DFT results

Formula & Symmetry & Functional & Result \\
\hline
Ba2CdAs2 & Pmmn & hybrid DFT (HSE06) & calculated smallest valence-to-conduction band separation at the same k-point 0.99 eV \\
Rh3Ru/Ru/Pt(111) at +2% strain & - & PBE & d-band center relative to the Fermi level -1.91 eV; minimum exchange energy with the second layer 0.20 eV; OH scaling-relation residual -0.18 eV; ORR overpotential 1.75 V \\
Au(111) facet & - & PBE & d-band center relative to the Fermi level -3.38 eV; minimum exchange energy with the second layer 0.00 eV; OH scaling-relation residual 0.13 eV; ORR overpotential 0.749 V \\
Bi2Mg2Ba2O & I4/mmm, no. 139 & r2SCAN+rVV10 & calculated energy gap 0.22 eV \\